Computed values

- ZnMoTeO6 (P21212): DFT-r2SCAN total magnetic moment per atom 0.00 μB/atom
- TiH (P-3m1): DFT-r2SCAN volume per atom 9.7 A^3/atom
- ScCuSn (#160): DFT-PBE formation energy from the elements -0.54 eV atom⁻¹
- UIr2Si2 (#129): DFT-PBE largest atomic magnetic moment 1.76 μB, saturation magnetisation μ_0M_s 0.00 T, magnitude of the spin polarization at the Fermi level 0.0 %, magnetic energy difference ΔE = E_other − EFM (lowest-energy other order) -58 meV per magnetic atom; vs expt.: ordered moment 0.1 μB (CaBe2Ge2 type, for U, neutron diffraction)
- CdTe2 (#113): r²SCAN+rVV10 total magnetic moment per atom 0.00 μB/atom
- barium titanium selenide (#36): r²SCAN+rVV10 formation energy from the elements -1.78 eV atom⁻¹
- NaBiO2 (Fdd2): r²SCAN+rVV10 mass density 7.30 g/cm^3, energy relative to competing phases 40 meV per atom, E_coh per atom 3.83 eV atom⁻¹
- LiCo7 (#229): DFT-r2SCAN largest atomic magnetic moment 2.06 μB, saturation magnetisation μ_0M_s 1.73 T, magnitude of the spin polarization at the Fermi level 59 %, magnetic energy difference ΔE = E_other − EFM (lowest-energy other order) 186 meV per magnetic atom
- Cs3AuSn4 (Pmmn): DFT-r2SCAN mass density 5.06 g/cm^3, energy relative to competing phases -44 meV per atom, E_coh per atom 2.74 eV atom⁻¹
- Ca2YI6 (#10): r²SCAN+rVV10 weight loss as iodine in the first decomposition step 27.3 %
- Cs5(O2)F5 (#12): HSE06+D3 calculated minimum direct energy gap 3.70 eV, mass density 4.15 g/cm^3, energy relative to competing phases 55 meV per atom
- CsAgH2 (#167): DFT-r2SCAN mass density 4.26 g/cm^3, energy relative to competing phases 31 meV per atom, E_coh per atom 2.16 eV atom⁻¹